Computed values

r2SCAN+rVV10 predicts that the reaction B2H6 → H* + B2H5* (dissociative adsorption) on clean (110) surface of W (surface cell area 1.13 nm²) (remark: other bonds change too; the saddle covers only a later part of the step) has a Bader charge of the reacting W atom at the transition state of 0.26 e, a Bader charge of the reacting B atom at the transition state of 0.68 e and a Bader charge of the reacting H atom at the transition state of -0.31 e.